[vdW-DF-C09] BaPtBi3 [Pmn21], (010) surface, 13.1 Å film: vacuum work function = 2.93 eV
[HSE06] (110) ordered PdIn₀.₇₅Al₀.₂₅ surface [P4/mmm], 6.6 Å film: vacuum work function = 4.55 eV
[r2SCAN] Mo₃Ti₄, thin film exposing the (101̄1) face, about 11 Å thick ({433} on the underlying cubic axes), with Ta for the outermost Ti: vacuum work function = 3.49 eV
[HSE06] CrRh8, (100) film, about 8 Å thick ({110} on the underlying cubic axes), with Ir for the outermost Rh: vacuum work function = 4.75 eV
[LDA] ScPd2AgGa2 [P-3m1], (11-20) surface, 8.8 Å film: vacuum work function = 4.43 eV
[LDA] SrNiAgGe [P4/nmm], (100) surface, 5.9 Å film: vacuum work function = 2.41 eV
[LDA] (001) Al₂NiTi surface [Cmcm], 15.6 Å film: vacuum work function = 4.20 eV
[PBEsol] (110) Zn₄FeSc₅ surface [P4/mmm], 9.1 Å film: vacuum work function = 3.78 eV
[HSE06] (110) Sn₃Nb₂ surface [Cmce], 11.2 Å film: vacuum work function = 4.45 eV
[TASK] (112̄0) InTi₄C₂P surface [P6̄m2], 4.7 Å film: vacuum work function = 3.47 eV
[PBEsol] (110) AgPdSc₂ surface [Fm3̄m], 9.4 Å film: vacuum work function = 3.54 eV
[PBEsol] AgP2VS6, Sb substituting for P in a sheet, 1 in 4 (remark: not the ground state; doubtful): vacuum work function = 5.53 eV
[PBEsol] (010) BiTiHf surface [Pnma], 7.6 Å film: vacuum work function = 3.71 eV
[r2SCAN] (100) Fe₂LuSi₂ surface [I4/mmm], 5.8 Å film (remark: doubtful): vacuum work function = 4.40 eV
[HSEsol] Hf2B3 [Cmcm], (100) surface, 5.2 Å film: vacuum work function = 4.74 eV
[vdW-DF3-opt1] (100) Ni₅Ta surface [Cmmm], 5.4 Å film: vacuum work function = 4.87 eV
[vdW-DF3-opt2] Y5RhPd4 [P4/mmm], (101) surface, 10.1 Å film: vacuum work function = 3.79 eV
[r2SCAN] (100) PtCo₂ surface [C2/m], 3.9 Å film: vacuum work function = 4.64 eV
[r2SCAN] Ni₃La₂Si₂, thin film exposing the (001) face, about 12 Å thick (on the ordered crystal's own axes), with Pd for the outermost Ni: vacuum work function = 3.86 eV
[LDA] (100) NiTiGe₂ surface [P4/nmm], 7.4 Å film: vacuum work function = 4.60 eV
[PBEsol] Zn₆Pt₃Sr₂, thin film exposing the (101̄0) face, about 13 Å thick (on the ordered crystal's own axes), with Au for the outermost Pt: vacuum work function = 3.54 eV
[PBEsol] (101̄0) ZrHf₂C₂N surface [P3̄m1], 5.6 Å film: vacuum work function = 4.26 eV
[r2SCAN+D3(BJ)] NbSnSe4 [C2/m], sheet, 1 layer (remark: doubtful): vacuum work function = 5.48 eV
[HSE06] WCr, (001) film, about 13 Å thick ({110} on the underlying cubic axes), with Ti for the outermost Cr: vacuum work function = 5.11 eV